Calculated properties

Bi1 C2 Zr4 (R$\bar{3}$m, No. 166) was studied in r2SCAN, where its zirconium 4d density of states at the Fermi energy per eV per zirconium atom equals 0.55, its carbon 2p density of states at the Fermi energy per eV per carbon atom equals 0.089, its bismuth 6s density of states at the Fermi energy per eV per bismuth atom equals 0.029 and its bismuth 6p density of states at the Fermi energy per eV per bismuth atom equals 0.37.
SrIrN (P42/mmc) was studied in r2SCAN, where its strontium 4d density of states at the Fermi energy per eV per strontium atom equals 0.12, its iridium 5d density of states at the Fermi energy per eV per iridium atom equals 0.42 and its nitrogen 2p density of states at the Fermi energy per eV per nitrogen atom equals 0.19.
Ca1 In1 Mg2 (Pmmn, No. 59) was studied in r2SCAN, where its calcium 3d density of states at the Fermi energy per eV per calcium atom equals 0.47, its indium 5s density of states at the Fermi energy per eV per indium atom equals 0.017 and its indium 5p density of states at the Fermi energy per eV per indium atom equals 0.36.
Hf2 Ir4 Sc1 Zn1 (R$\bar{3}$m, No. 166) was studied in r2SCAN, where its scandium 3d density of states at the Fermi energy per eV per scandium atom equals 0.15, its hafnium 5d density of states at the Fermi energy per eV per hafnium atom equals 0.24, its iridium 5d density of states at the Fermi energy per eV per iridium atom equals 0.54 and its zinc 3d density of states at the Fermi energy per eV per zinc atom equals 0.003.
La1 Rh1 Zn1 (P$\bar{6}$2m, No. 189) was studied in r2SCAN, where its lanthanum 5d density of states at the Fermi energy per eV per lanthanum atom equals 0.62, its lanthanum 4f density of states at the Fermi energy per eV per lanthanum atom equals 0.069, its rhodium 4d density of states at the Fermi energy per eV per rhodium atom equals 0.23 and its zinc 3d density of states at the Fermi energy per eV per zinc atom equals 0.007.
Within r2SCAN, Mg1 Rh1 Sc2 (P4/mmm, No. 123) is found to have a scandium 3d density of states at the Fermi energy per eV per scandium atom of 0.70 and a rhodium 4d density of states at the Fermi energy per eV per rhodium atom of 0.63.
PdPtZn3 (Cmcm) was studied in r2SCAN, where its palladium 4d density of states at the Fermi energy per eV per palladium atom equals 0.22, its platinum 5d density of states at the Fermi energy per eV per platinum atom equals 0.26 and its zinc 3d density of states at the Fermi energy per eV per zinc atom equals 0.007.
La8IrGe2 (C2/m) was studied in r2SCAN, where its lanthanum 5d density of states at the Fermi energy per eV per lanthanum atom equals 0.80, its lanthanum 4f density of states at the Fermi energy per eV per lanthanum atom equals 0.078, its iridium 5d density of states at the Fermi energy per eV per iridium atom equals 0.13, its germanium 4s density of states at the Fermi energy per eV per germanium atom equals 0.019 and its germanium 4p density of states at the Fermi energy per eV per germanium atom equals 0.23.
Al5 Co6 W1 (Cmmm, No. 65) was studied in r2SCAN, where its tungsten 5d density of states at the Fermi energy per eV per tungsten atom equals 0.47, its cobalt 3d density of states at the Fermi energy per eV per cobalt atom equals 0.39 and its aluminum 3p density of states at the Fermi energy per eV per aluminum atom equals 0.15.
Within r2SCAN, Ba1 In2 (Imma, No. 74) is found to have a barium 5d density of states at the Fermi energy per eV per barium atom of 0.17, an indium 5s density of states at the Fermi energy per eV per indium atom of 0.036 and an indium 5p density of states at the Fermi energy per eV per indium atom of 0.14.
Mg4 Pt1 Sr1 (Pmma, No. 51) was studied in r2SCAN, where its strontium 4d density of states at the Fermi energy per eV per strontium atom equals 0.94 and its platinum 5d density of states at the Fermi energy per eV per platinum atom equals 0.15.
Ag2 Al1 Au4 Y1 (R$\bar{3}$m, No. 166) was studied in r2SCAN, where its yttrium 4d density of states at the Fermi energy per eV per yttrium atom equals 0.58, its silver 4d density of states at the Fermi energy per eV per silver atom equals 0.043, its gold 5d density of states at the Fermi energy per eV per gold atom equals 0.055 and its aluminum 3p density of states at the Fermi energy per eV per aluminum atom equals 0.27.
Within r2SCAN, ZrPd8Cu2 (C2/m) is found to have a zirconium 4d density of states at the Fermi energy per eV per zirconium atom of 0.22, a palladium 4d density of states at the Fermi energy per eV per palladium atom of 0.38 and a copper 3d density of states at the Fermi energy per eV per copper atom of 0.13.
Within r2SCAN, Cu7 Pd3 (C2/m, No. 12) is found to have a palladium 4d density of states at the Fermi energy per eV per palladium atom of 0.20 and a copper 3d density of states at the Fermi energy per eV per copper atom of 0.13.
Hf1 Zn1 Zr1 (Fmmm, No. 69) was studied in r2SCAN, where its hafnium 5d density of states at the Fermi energy per eV per hafnium atom equals 0.94, its zirconium 4d density of states at the Fermi energy per eV per zirconium atom equals 0.89 and its zinc 3d density of states at the Fermi energy per eV per zinc atom equals 0.013.
Ti8PdSi2Sb4 (I-42m) was studied in r2SCAN, where its titanium 3d density of states at the Fermi energy per eV per titanium atom equals 1.24, its palladium 4d density of states at the Fermi energy per eV per palladium atom equals 0.26, its silicon 3p density of states at the Fermi energy per eV per silicon atom equals 0.050, its antimony 5s density of states at the Fermi energy per eV per antimony atom equals 0.008 and its antimony 5p density of states at the Fermi energy per eV per antimony atom equals 0.17.
Within r2SCAN, In7 Sc3 (C2/m, No. 12) is found to have a scandium 3d density of states at the Fermi energy per eV per scandium atom of 0.97, an indium 5s density of states at the Fermi energy per eV per indium atom of 0.047 and an indium 5p density of states at the Fermi energy per eV per indium atom of 0.24.
Ag1 Au2 Ba6 Ir1 (R3, No. 146) was studied in r2SCAN, where its barium 5d density of states at the Fermi energy per eV per barium atom equals 0.54, its iridium 5d density of states at the Fermi energy per eV per iridium atom equals 0.12, its silver 4d density of states at the Fermi energy per eV per silver atom equals 0.012 and its gold 5d density of states at the Fermi energy per eV per gold atom equals 0.017.
Cu2 Pd3 Si1 (Cmmm, No. 65) was studied in r2SCAN, where its palladium 4d density of states at the Fermi energy per eV per palladium atom equals 0.23, its copper 3d density of states at the Fermi energy per eV per copper atom equals 0.12 and its silicon 3p density of states at the Fermi energy per eV per silicon atom equals 0.41.
NiRuRh (Imm2) was studied in r2SCAN, where its nickel 3d density of states at the Fermi energy per eV per nickel atom equals 0.94, its ruthenium 4d density of states at the Fermi energy per eV per ruthenium atom equals 1.18 and its rhodium 4d density of states at the Fermi energy per eV per rhodium atom equals 0.69.
H4 Ti1 V1 (P4/mmm, No. 123) was studied in r2SCAN, where its titanium 3d density of states at the Fermi energy per eV per titanium atom equals 0.81, its vanadium 3d density of states at the Fermi energy per eV per vanadium atom equals 0.70 and its hydrogen 1s density of states at the Fermi energy per eV per hydrogen atom equals 0.002.
Au1 Ga3 Sr1 (I4mm, No. 107) was studied in r2SCAN, where its strontium 4d density of states at the Fermi energy per eV per strontium atom equals 0.33, its gold 5d density of states at the Fermi energy per eV per gold atom equals 0.084, its gallium 4s density of states at the Fermi energy per eV per gallium atom equals 0.061 and its gallium 4p density of states at the Fermi energy per eV per gallium atom equals 0.31.
Au4 Cu1 Ge1 (C2/m, No. 12) was studied in r2SCAN, where its copper 3d density of states at the Fermi energy per eV per copper atom equals 0.11, its gold 5d density of states at the Fermi energy per eV per gold atom equals 0.092, its germanium 4s density of states at the Fermi energy per eV per germanium atom equals 0.096 and its germanium 4p density of states at the Fermi energy per eV per germanium atom equals 0.49.
Within r2SCAN, C1 Co2 Ni1 Sc1 (P4/mmm, No. 123) is found to have a scandium 3d density of states at the Fermi energy per eV per scandium atom of 0.16, a cobalt 3d density of states at the Fermi energy per eV per cobalt atom of 0.48, a nickel 3d density of states at the Fermi energy per eV per nickel atom of 0.28 and a carbon 2p density of states at the Fermi energy per eV per carbon atom of 0.13.